DFT results

crystal	symmetry	system	theory	remark	formation enthalpy [eV]
MgZn3SSe3	Cm	neutral Mg-on-Zn antisite (site 1 of 3), 32-atom cell, from the pure elements	r2SCAN+SOC	doubtful: it includes the strain energy of another functional's geometry	-1.22
Cd1 Cl4 Cu1 H8 O4	P-1	neutral O-site vacancy (3-fold site), 36 atoms per supercell, pure elements as reference	HSE06	doubtful: it includes the strain energy of another functional's geometry	3.82
Ba2 Bi1 Ca2 O1 P1	I4mm	neutral Ca self-interstitial, 35 atoms per supercell, pure elements as reference	AM05	doubtful: it includes the strain energy of another functional's geometry	2.38
Au2 Pt1	P-3m1	neutral Pt-site vacancy, 27-atom supercell, Pt-rich conditions	PBEsol	-	1.37
C1 N5 Nb4 Ti2	P1	neutral Ti-site vacancy (next to 6 N), 36 atoms per supercell, pure elements as reference	r2SCAN	-	2.08
Cl5 Cs4 Tl1	I4	neutral Tl self-interstitial, 40 atoms per supercell, pure elements as reference	HSE06	-	1.58
C6 Hf1 Ta5	P4/mmm	neutral antisite Hf on the Ta sublattice (site 2 of 3), 48 atoms per supercell, pure elements as reference	r2SCAN+SOC	doubtful: it includes the strain energy of another functional's geometry	-0.95
Ir1 Si1 Ti1	P31m	neutral Ti-site vacancy, 27 atoms per supercell, pure elements as reference	SevenNet-l3i5 (machine-learned potential)	-	2.24
Zn5SSe2Te2	Cm	neutral Zn vacancy (next to 1 Se and 3 Te), 30-atom cell, from the pure elements	HSE06	doubtful: it includes the strain energy of another functional's geometry	3.28
Hg3Zn3S4Se2	Cm	neutral Hg-on-Se antisite (next to 1 Hg and 3 Zn), 36-atom cell, from the pure elements	vdW-DF2	doubtful: it includes the strain energy of another functional's geometry	2.61
As1 Ba1 O5 Sc1	C2/c	neutral Sc-site vacancy, 32 atoms per supercell, pure elements as reference	MACE-MPA-0 (machine-learned potential)	-	11.06
YNi4Ga6	P-6m2	neutral Ni vacancy (8-fold site), 33-atom cell, from the pure elements	r2SCAN+rVV10	-	1.27
europium stannate (Eu2Sn2O7)	Fd-3m	neutral Eu-site vacancy, 44 atoms per supercell, pure elements as reference	SevenNet-l3i5 (machine-learned potential)	-	10.74
ordered Mg0.375Cd0.25Zn0.375S	Pm	neutral Mg-site vacancy (site 1 of 3), 32 atoms per supercell, pure elements as reference	r2SCAN	-	6.24
H1 Te2 V1	R3m	neutral H-site vacancy, 28 atoms per supercell, pure elements as reference	TM	doubtful: it includes the strain energy of another functional's geometry	0.18
BaYZn2Ge2	P63/mmc	neutral H interstitial, 36-atom cell, from the pure elements	r2SCAN+SOC	doubtful: it includes the strain energy of another functional's geometry	-0.75